{"formula": "Zr13Pd11Cu2Pb13", "sg": "P1", "xc": "r2SCAN meta-GGA", "rigidity modulus [GPa]": 51, "elastic modulus [GPa]": 134}
{"formula": "K16CoMo7O32", "sg": "Pm", "xc": "r2SCAN+U", "E_f [eV/atom]": -2.04}
{"formula": "Mg2SnTe4", "sg": "I-4", "xc": "r2SCAN+rVV10", "mass per unit volume [g/cm3]": 4.64, "E_compound − E_competing phases [meV atom⁻¹]": 53, "cohesive energy of the solid [eV/atom]": 3.07}
{"formula": "LiBiO3", "sg": "Pnna", "xc": "r2SCAN meta-GGA", "mass per unit volume [g/cm3]": 7.18, "E_compound − E_competing phases [meV atom⁻¹]": 12, "cohesive energy of the solid [eV/atom]": 3.81}
{"formula": "Ni3Sb", "sg": "I4/mmm", "xc": "r2SCAN meta-GGA", "mass per unit volume [g/cm3]": 9.82, "E_compound − E_competing phases [meV atom⁻¹]": 20, "cohesive energy of the solid [eV/atom]": 4.23, "total density of states (TDOS) at EF [per eV per atom]": 0.36}
{"formula": "Ti3TaN2", "sg": "Cmcm", "xc": "r2SCAN meta-GGA", "average volume per atom [Å³ per atom]": 12.6}
{"formula": "HfTa3Ge4Sb3Te", "sg": "P4mm", "xc": "r2SCAN meta-GGA", "E_f [eV/atom]": -0.31}
{"formula": "Sm3BeAlO7", "sg": "P63", "xc": "r2SCAN meta-GGA", "remark": "4f moments left out", "total magnetic moment per atom [Bohr magnetons per atom]": 0.00}